As at the Σ7 (321)[-111] STGB of bcc Mo, solute on the Mo site 2.0 Å away from the interface plane, boundary area of 0.93 nm² per solute atom by r2SCAN meta-GGA (remark: this method missed its lab check) → segregation energy from a substitutional site in bulk Mo (negative if bound) -0.47 eV
amorphous HfO2 on amorphous InGaZn4O7, O atom (bonded to 1 H at 0.97 Å and 2 Hf at 2.13 to 2.18 Å; bonded to the added H; 4.4 Å into the amorphous HfO2 from the interface) at an O vacancy with added H (charge +3; 5.1 Å into the amorphous HfO2 from the interface) in a stack by HSE06 hybrid DFT (remark: one small model of the interface; includes a wider rearrangement of the stack; atoms move off their sites; the passivant doesn't stay bonded at the defect; the defect has rebonded away from its first site) → intrinsic-atomic-orbital (IAO) charge of O (ground state) -0.76 e
aqueous cleavage of the Si-N bond of Si(OPO(OH)2)(OH)2-NHSiH3 (a cluster model of nitride in phosphoric acid) by H3PO4 with H3O⁺, 3 more waters included explicitly, 1 mol dm⁻³ etchant with its components already associated, proceeds associatively by B3LYP-D4/C-PCM (remark: this method missed its lab check; ωB97M-V's Si-N barriers are far below those from measured etch rates) → Gibbs energy rise at 25 °C (between the two points that set ωB97M-V's barrier) 21.1 kJ/mol
interstitial H near the interface of SiO2 on Ge(001), 2.4 Å into the amorphous SiO2 from interface 2, bonded to 1 O at charge +1, bonded to 1 H at charge -1 by HSE06 hybrid DFT (remark: one site in one model; shallow levels aren't counted; the defect moves or rebonds away from this site; its depth differs with its charge) → stable charge with the Fermi level at the VBM of Ge 1 e, stable charge with the Fermi level at the CBM of Ge -1 e
elementary step SiHCl3* → SiHCl2* + Cl* on Mo3Si(110) (Si termination) with N(CH3)2 pre-adsorbed at 3.7 per nm², periodic surface cell of 1.35 square nanometres by RPBE//rev-vdW-DF2 (remark: the layer rearranges into a higher form than its reference, and a lower one may exist; the barrier may be too high, as the path starts above the reactants' lowest state; the search may have missed a lower arrangement of the layer; a lower path may have been missed; DFT didn't follow the whole path) → reverse activation barrier from the separately adsorbed products 1.73 eV
elementary step SiCl4* → SiCl3* + Cl* on TaSi2(10-12) (Si termination) with CH3O pre-adsorbed at 6.5 per nm², periodic surface cell of 1.53 square nanometres by harmonic transition-state theory on RPBE//rev-vdW-DF2 (remark: the barrier may be too high, as the path starts above the reactants' lowest state; the surface itself rearranges; the layer rearranges into a higher form than its reference, and a lower one may exist; the barrier may be too low, as DFT didn't follow the whole path; may be too fast, as any rise to the separated fragments isn't counted; the reactant is unbound in this method, so this means little) → log10 of the forward rate constant in s⁻¹ (200 °C) -8.2, log10 of the forward rate constant in s⁻¹ (300 °C) -4.4, log10 of the forward rate constant in s⁻¹ (400 °C) -1.8
exchange reaction WOF4(g) + GeH4(g) → WH(O)F3(g) + GeH3F(g) by ωB97X-D3(BJ) → W-H distance (new bond in the first product) 1.71 Å, W-H Mayer bond order (new bond in the first product) 0.94, Hirshfeld charge on the W in the first product 0.90 e, Ge-F distance (new bond in the second product) 1.75 Å, Ge-F Mayer bond order (new bond in the second product) 0.92, Hirshfeld charge on the Ge in the second product 0.41 e
Si (Fd-3m), interstitial K at the perfect screw dislocation, Burgers vector 1/2⟨110⟩, line along ⟨110⟩, core structure: glide set, reconstructed with a double period, one defect per 15.4 Å of line by HSE06 on r2SCAN geometries (remark: the same calculation in r2SCAN missed its lab check; the core shifts or is rebuilt, so it depends on the defects' spacing) → binding energy to the dislocation (positive if they attract, Fermi level 0.22 eV above the valence band) 5.01 eV, binding energy to the dislocation (positive if they attract, Fermi level 0.95 eV above the valence band) 4.86 eV
MoP (P-6m2, #187), free-standing 1.13 nm thick (11-20) film, thickness: 7 atomic layers, top-side adsorbate: ordered O at 5.6 atoms/nm², temperature: 300 K, transport direction: [0001] by PBEsol on rescaled r2SCAN geometries (remark: not checked against measurements; functionals differ widely on its moments; for the clean film: very sensitive to the Fermi level) → ratio to the clean film's ballistic conductance (along the same crystal direction) 0.976
alpha-Al2O3 (R-3c, #167), C substitutional on O, N↑ − N↓ equivalent to 0 μB at q = +2 and 1 μB at q = +1 by r2SCAN meta-GGA (remark: it has rearranged away from the named sites; one charge is never the lowest (negative U)) → mass-weighted displacement ΔQ between the charge states (+2/+1) 3.34 amu^½ Å, largest displacement of an atom between the charge states (+2/+1) 0.55 Å
a-GaZnO (Ga:Zn = 1:1), O vacancy holding one H (charge 0; as H on metal; the missing O was bonded to 3 Ga; nearest metals Ga at 1.6 Å, Ga at 2.0 Å, Ga at 2.1 Å, Zn at 3.2 Å and Zn at 3.3 Å) by r2SCAN meta-GGA (remark: not checked against measurements; a learned potential made the glass; it may ionize in a larger cell; this form is never the stable one in HSE06) → standard deviation of the whole ESR pattern from In, Ga and H hyperfine splittings 78.5 mT, standard deviation of the whole ESR pattern from In, Ga and H hyperfine splittings (without the nucleus that adds most) 41.7 mT, participation ratio of the spin (as a share of a cell of about 160 atoms) 0.052
the aqueous cleavage of the Si-O bond of Si(OH)3-OSi(OH)3 (a cluster model of SiO2) by H3PO4, 1 further explicit water, etchant at 1 mol/L, associative path by B3LYP-D4/C-PCM (remark: this method missed its lab check) → Gibbs energy rise at 25 °C (between the two points that set ωB97M-V's barrier) 89.7 kJ/mol
bilayer of GaSe-type GaInSe2 (Se-Ga-In-Se from the bottom) on SnSe2 in AbC BccB stacking, sites labeled bottom to top, uppercase for anions and lowercase for cations, strained to the same lattice parameter by r2SCAN+rVV10 (remark: not checked against measurements) → valence band maximum relative to the vacuum above (at 0.25 of the way from Γ to K) -6.236 eV, share of the valence band maximum on layer 1 from the bottom 14 %, share of the valence band maximum on layer 2 from the bottom 86 %, conduction band minimum relative to the vacuum above (at M) -5.510 eV, share of the conduction band minimum on layer 1 from the bottom 97 %, share of the conduction band minimum on layer 2 from the bottom 3 %
ferroelectric LiTaO3 (R3c), Se on O's site by HSE06 hybrid DFT (remark: a further charge may be stable) → highest stable charge 4 e, lowest stable charge 0.00 e
missing O atom near the interface of amorphous La2O3 with amorphous SiO2, 3.3 Å from interface 2 in a-SiO2, coordinated by 2 Si by HSE06 hybrid DFT (remark: one site in one model) → net spin moment (charge state +1) 1 μB, shortest distance across the vacancy, Si-Si (charge state +1) 3.92 Å, largest Hirshfeld spin of one atom, on Si (charge state +1) 0.65 μB
gaseous CoF(NH2), name: amidofluorocobalt by binary-encounter-Bethe (BEB) theory on G0W0 levels//ωB97X-D3(BJ) (remark: not checked against measurements) → peak total electron-impact ionization cross section 7.67 Å², electron energy at the peak of the ionization cross section 102 eV
Ta5N6 (P6_3/mcm, #193), C trapped at a vacancy of N, C coordinated by 5 Ta and 1 N by r2SCAN+rVV10 on rescaled r2SCAN geometries (remark: not checked against measurements; the real crystal is probably full of vacancies, unlike this ideal one) → binding energy of interstitial C to the vacancy (positive if they attract, without zero-point energy) 5.35 eV, binding energy of interstitial C to the vacancy (positive if they attract, with zero-point energy from r2SCAN) 5.36 eV
wurtzite AlN (P63mc), Ga on Al's site next to Zn on Al's site, charge +1, spin 1, about Cs symmetry, nucleus: Zn with 4 N at 1.92 to 2.15 Å, part of the defect, 2.15 Å from the atom with the most spin by HSE06 hybrid DFT → quadrupole coupling eQVzz/h of ⁶⁷Zn -42.8 MHz, field-gradient asymmetry η 0.57, net spin on the atom (in its Voronoi cell) 0.100 electrons, net s spin on the atom (in its PAW sphere) -0.030 electrons, net p spin on the atom (in its PAW sphere) 0.050 electrons, net d spin on the atom (in its PAW sphere) 0.091 electrons
ordered Hf0.5Zr0.5O2 (Pc, #7), complex formed by a Mg substitutional on Hf and a Ti substitutional on Hf, polar orthorhombic phase, Hf and Zr in alternate (001) planes, charge -2, atom: O with 1 Ti at 1.80 Å, 1 Zr at 2.21 Å and 1 Mg at 2.30 Å, 1.8 Å from the defect by r2SCAN meta-GGA → Bader charge of O (ground state) -1.21 e, change in the Bader charge of O (from the perfect crystal) 0.11 e
N interstitial near the amorphous SiO2/amorphous InGaZnO4 interface, 1.8 Å into the amorphous InGaZnO4 from interface 2, bonded to 1 Ga + 2 O at charge +3, bonded to 1 In + 1 O + 1 Si + 1 Zn at charge -1 by HSE06 hybrid DFT (remark: one site in one model; one charge is only metastable; the glass itself may hold the carrier; includes a wider rearrangement of the stack; its depth differs with its charge; this method missed its lab check) → transition level above valence band of amorphous InGaZnO4 (0/-1) 3.17 eV, transition level below conduction band of amorphous InGaZnO4 (0/-1) -0.55 eV, transition level above valence band of amorphous SiO2 (0/-1) 4.33 eV, transition level below conduction band of amorphous SiO2 (0/-1) 3.14 eV
hydroxylated h-La2O3(0001) (10.0 OH nm⁻²), band of the symmetric Si-C stretch of CH3 bonded to Si (one mode per cell) at the reacting site after the step O-H* + SiMe3(NMe2) → O-SiMe3* + HNMe2, slab model with a cell area of 1.2 nm² by rev-vdW-DF2 (remark: one of several forms of this termination; the product may have lower forms) → mean length of the stretching bonds 1.890 Å
S in place of one Co atom 3.8 Å below the Co/Si-terminated CoSi2(110) surface by r2SCAN+rVV10 on rescaled rev-vdW-DF2 geometries (remark: the same calculation in rev-vdW-DF2 missed its lab check on pure metals) → substitution energy (S taken from gaseous H2S minus H2, Co returned to ferromagnetic solid Co) 1.98 eV
monoclinic ZrO2 (P2_1/c, #14), Nb substitutional on Zr, N↑ − N↓ equivalent to 0 μB at q = +1 and 1 μB at q = 0 by HISS + one-dimensional multiphonon theory with HSE06 coupling (remark: such values missed their lab check badly, and real capture can be far faster) → direct multiphonon capture cross-section at 300 K (electron capture at charge +1) 3.8e-15 cm²
dissociation of adsorbed SiH4 into adsorbed SiH3 and H on Cl-precovered Ru(0001) (6.9 Cl atoms per nm²), periodic surface cell of 1.02 square nanometres by RPBE//rev-vdW-DF2 (remark: it may split as it lands) → activation barrier from the adsorbed reactant 0.31 eV